Task: estimate the hybrid DFT (HSE06) result for VLi3Se2Te2 [Cmm2] (at the lattice parameters of Li3NbSe2Te2).
Answer: calculated direct gap Eg,dir 2.299 eV

Q: What does r2SCANh give for AgCsTe [P6_3/mmc]?
A: The calculated direct gap Eg,dir is 1.411 eV.

Q: What does HSEsol give for BaAgSi2P3 [P21/m]?
A: The calculated direct gap Eg,dir is 2.267 eV.

Task: estimate the hybrid DFT (HSE06) result for Li2TeO3 [P321].
Answer: calculated direct gap Eg,dir 4.437 eV